Calculations on the Ti3Au/InAlAs2(110) interface with r2SCAN yield an interface energy E_int of 0.35 J/m². With r2SCAN, we obtain for the PtAl2/CdSe(0001) interface an interface energy E_int of 0.26 J/m². Calculations on the Ti3Cu4/ZnTe(001) interface with r2SCAN yield an interface energy E_int of 0.31 J/m². Calculations on Gd5Si3 on 4H-SiC(0001) with r2SCAN yield an interface energy E_int of 1.51 J/m². Calculations on Pt2Si on Si(110), with segregated Sb with r2SCAN yield an interface energy E_int of 0.62 J/m². With r2SCAN, we obtain for the ScSe/diamond(110) interface an interface energy E_int of 3.39 J/m². With r2SCAN, we obtain for the HfPd3/SiGe(110) interface an interface energy E_int of 0.99 J/m². With r2SCAN, we obtain for the ScPt/Ga2AsP(001) interface an interface energy E_int of 0.40 J/m². Calculations on the YGa6/AlGaAs2(001) interface with r2SCAN yield an interface energy E_int of 0.05 J/m². Calculations on the Pd3B/AlSb(001) interface with r2SCAN yield an interface energy E_int of -0.27 J/m². With r2SCAN, we obtain for the In/AlGaN2(0001) interface an interface energy E_int of 1.10 J/m². With r2SCAN, we obtain for the TiSi/Si(100) interface, with segregated N an interface energy E_int of 1.27 J/m². Calculations on the Mo2C/GaN(10-10) interface with r2SCAN yield an interface energy E_int of 2.22 J/m². Calculations on the HfSi/CdS(0001) interface with r2SCAN yield an interface energy E_int of -0.31 J/m². With r2SCAN, we obtain for Ir2Si on 3C-SiC(110) an interface energy E_int of 1.35 J/m². With r2SCAN, we obtain for IrSi on Si(110), with segregated C an interface energy E_int of 1.18 J/m².